According to harmonic transition-state theory on RPBE//rev-vdW-DF2, the reaction Mo((CH3)3CN)2(N(CH3)2)2* → Mo((CH3)3CN)2(N(CH3)2)* + N(CH3)2* on Mo(110) precovered with 9.1 NH per nm² (1.75 nm² surface supercell) (remark: the layer rearranges into a higher form than its reference, and a lower one may exist; may be too fast, as any rise to the separated fragments isn't counted) has a log10 of the probability of reaction per impinging gas molecule at 300 °C, provided the layer does not block it of -52.9.

According to harmonic transition-state theory on optB88-vdW//rev-vdW-DF2, the dissociation of adsorbed RuO3 into adsorbed RuO2 and O on CO-precovered Ru(0001) (7.9 CO per nm²) (1.02 nm² surface supercell) (remark: the same calculation in rev-vdW-DF2 missed its lab check on clean surfaces' barriers; any barrier to entering the layer is left out) has a log10 of the probability of reaction per impinging gas molecule at 300 °C, provided the layer does not block it of 0.0.

At the harmonic transition-state theory on r2SCAN+rVV10//rev-vdW-DF2 level, Si2H6* → SiH3SiH2* + H* on Mo-precovered, Si-terminated tetragonal MoSi2(112) (19.4 Mo/nm²) (1.24 nm² surface supercell) (remark: the same calculation in rev-vdW-DF2 missed its lab check on clean surfaces' barriers; the surface itself rearranges; the layer rearranges into a lower form than its reference; only an estimate, as no saddle converged) shows a log10 of the reaction probability per incident gas molecule at 300 °C of 0.0.

At the harmonic transition-state theory on r2SCAN+rVV10//rev-vdW-DF2 level, the reaction CH3CH2OH* → CH3CHOH* + H* on Rh(111) precovered with 9.9 CO per nm² (1.01 nm² cell) (remark: the same calculation in rev-vdW-DF2 missed its lab check on clean surfaces' barriers; the barrier may be too high, as the path starts above the reactants' lowest state; the barrier may be too low, as DFT didn't follow the whole path; any barrier to entering the layer is left out; the slab's lower magnetic state isn't used) shows a log10 of the probability of reaction per impinging gas molecule at 300 °C, provided the layer does not block it of -1.4.